Calculated properties

Compound, Space group, System, Method, Remark, Highest optical phonon frequency at Γ [1/cm]
CdIn2GeSbAs3, #8, -0.75% uniaxial strain along [010], SevenNet-l3i5 (machine-learned potential), without LO-TO splitting, 220
L12 TiPd3, Pm-3m, -1% biaxial strain in the (001) plane, WC, without LO-TO splitting, 230
titanium ditelluride, #194, -, rVV10, without LO-TO splitting, 255
InAl3AsSb3, #38, -, r²SCAN, without LO-TO splitting, 343
BaTl2Te4, #125, -, PET-OMAD-S (machine-learned potential), without LO-TO splitting, 150
CdZn3SeTe3, #38, -0.5% biaxial strain in the (010) plane, r²SCAN, without LO-TO splitting, 193
Ba2Se3, #109, -, PET-OMat-S (machine-learned potential), without LO-TO splitting, 245
LaRuNiP2, #119, -, MACE-MPA-0 (machine-learned potential), without LO-TO splitting, 312
L12 PtAu3, #221, -, r²SCAN, without LO-TO splitting, 154
MgZn4S5, I-4m2, -, PET-MAD-S 1.6 (machine-learned potential), without LO-TO splitting, 405
Ca2BiSb2, #71, +2.4% biaxial strain in the (100) plane, rev-vdW-DF2, without LO-TO splitting, 171
IrCu, P4/nmm, -, GGA-PBEsol, without LO-TO splitting, 246
BaHfP2O8, #12, +1.5% uniaxial strain along [001], GGA-PBEsol, without LO-TO splitting, 1169
Ba2ScVO6, #225, -, r²SCAN, without LO-TO splitting, 758
LaLuNb2O8, #82, -, SevenNet-0+D3(BJ) (machine-learned potential), without LO-TO splitting, 774
MgY2Rh2, #71, at 1.5 GPa, GGA-PBEsol, without LO-TO splitting, 331
ZnTeO4, #13, -, PET-OMat-S+D3(BJ) (machine-learned potential), without LO-TO splitting, 748
Sn3Te2Se, #155, -, optB88-vdW, without LO-TO splitting, 95
antiperovskite tetramanganese nitride, -, +1% uniaxial strain along [001], GGA-PBEsol, doubtful; without LO-TO splitting, 660
tetragonal platinum(II) sulfide, -, "-1.5% uniaxial strain along [100], other dimensions held", PBEsol0+SOC, without LO-TO splitting, 504
ScSn2TaO6, Amm2, -, r²SCAN, without LO-TO splitting, 749
NaLi2MoF6, #148, "+3% uniaxial strain along [0001], other dimensions held", LC-ωPBE, without LO-TO splitting, 523
magnesium hexafluorosilicate, #148, -, HSE03, without LO-TO splitting, 730
LaScCu2O2Te2, #99, on the lattice of LuScCu2O2Te2, r²SCAN, without LO-TO splitting, 496